Calculated properties

Sc-Ga-Al compound Sc4Ga6Al7 (space group Im-3m, #229) by r²SCAN → elastic constant (C11) 122 GPa, elastic constant (C12) 70.2 GPa, elastic constant (C44) 38.9 GPa
TbHICl (space group R3m, #160) by r2SCAN+rVV10 (remark: 4f levels left out) → energy above hull 15 meV/atom, density 5.80 g/cm³, formation energy with spin-orbit coupling -1.746 eV/atom
Ba-Ca-La-Ru compound BaCa2LaRu (space group P4/mmm, #123) by r²SCAN → reflectance (450 nm) 52 %, reflectance (550 nm) 53 %, reflectance (633 nm) 53 %, reflectance (650 nm) 52 %
Sr4SbPO (space group I4mm, #107) by r2SCAN+rVV10 → mean Bader charge (Sr) 1.42 e, mean Bader charge (Sb) -2.07 e, mean Bader charge (P) -2.09 e, mean Bader charge (O) -1.53 e
KNaAg2Se2 (potassium sodium silver selenide) (space group P-3m1, #164) by r2SCAN+rVV10 shifted to the HSE06 gap → refractive index at 589 nm (across c) 2.83, refractive index at 589 nm (along c) 2.39
YZrP (yttrium zirconium phosphide) (space group I4/mmm, #139) by r²SCAN → nearest neighbours (Zr–Zr) 2.84 Å, nearest neighbours (Zr–P) 2.85 Å, nearest neighbours (Y–P) 2.94 Å
KMo2Br11 (potassium molybdenum bromide) (space group P-1, #2) by r2SCAN+U+rVV10 → field gradient Vzz (K) 0.45 ×10²¹ V/m², field gradient's asymmetry (K) 0.58, quadrupole coupling size (K) 0.655 MHz, highest NQR line (K) 0.345 MHz
CeCoOs (space group Imma), 189Os Mössbauer spectrum by r²SCAN → isomer shift against a source of ¹⁸⁹Ir (Os) -1.68 mm/s